Compound; Symmetry; System; Theory; Remark; Electron effective mass m* [m_e]; experiment
Sn2SSe3; -; 2D sheet; rev-vdW-DF2; doubtful; 0.33; -
Zr3Ge3N8; Imm2; -; GGA-PBE; -; 0.26; -
InAlO3; P63/mmc; -; PBE+D3; -; 0.26; -
4H-carborundum; -; -2.4% biaxial strain in the (0001) plane; DFT-LDA; -; 0.35; unstrained SiC (4H, P63mc): electron mass = 0.4 m_e (per valley with 3 valleys, used for Richardson constant on (0001))
KSn4P3O12; R3c; +2.4% biaxial strain in the (0001) plane, other dimensions held; revTPSS; doubtful: the cells may differ in a second way, such as a distortion that only some of them made, so their differences needn't come from the stated change; 1.36; -
Mg2Cd2SSeTe2; Pmm2; -0.5% biaxial strain in the (001) plane; GGA-PBEsol; -; 0.14; -
GaAl3N4; Pm; -1% biaxial strain in the (010) plane; r2SCAN meta-GGA; -; 0.29; -
BST 50/50; P4/mmm; -; GGA-PBEsol; -; 0.56; -
CdZn4S5; I-4m2; -; GGA-PBE; -; 0.16; -
wurtzite AlN; P63mc; -2.4% uniaxial strain along [11-20]; PBE+D3(BJ); -; 0.36; -
ScGaAlN3; P3m1; +3.6% shear strain between [1-100] and [11-20]; GLLB-SC; -; 0.54; -
Cd7S4Se3; R3m; -; r2SCAN meta-GGA; -; 0.12; -